First-principles data

r2SCAN meta-GGA predicts that a vacancy of O next to interstitial H in wurtzite BeO (P63mc) (charge -3) (remark: such values missed their lab check, which had only other elements; functionals differ on Be's initial-state shifts) has an initial-state Be 1s core-level shift (CLS, binding-energy scale) from pristine bulk for one atom in the shell 2.7 Å from the defect center, higher in value of the shell's 2 site classes of -1.62 eV, a defect-induced change in the 1s binding energy of one beryllium atom 2.8 Å from the center of the defect (initial-state model, relative to the perfect crystal) of -2.55 eV and a defect-induced change in the 1s binding energy of one beryllium atom 2.9 Å from the center of the defect (initial-state model, relative to the perfect crystal) of -1.92 eV.